DFT results

Within DFT-LDA, a P$_{\mathrm{N}}$ center (site 1 of 2) in hexagonal Zr$_3$CN$_2$ in #187 (1 out of 12) (remark: doubtful: the average over energy may be far from the value at the Fermi level itself, and can even change the other way) is found to have a DOS near E$_F$ (about ±0.4 eV) of 0.280 states/eV per atom. W2Si3C5 in Imm2 was studied in OFR2, where its DOS near E$_F$ (about ±0.4 eV) equals 0.342 states/eV per atom. A Mn$_{\mathrm{Ti}}$ center in rhombohedral TiCuAl$_5$ in #160 (1 out of 4) was studied in GGA-PBEsol, where its DOS near E$_F$ (about ±0.4 eV) equals 0.577 states/eV per atom, its spin polarization ratio near the Fermi energy equals -4.96 %, its net spin magnetization integrated over the cell equals 0.829 μB and its highest spin moment of any atom equals 2.201 μB. A Cd$_{\mathrm{Rh}}$ center in hexagonal WRh$_3$ in #194 (1 out of 18) was studied in GGA-PBEsol, where its DOS near E$_F$ (about ±0.4 eV) equals 0.691 states/eV per atom.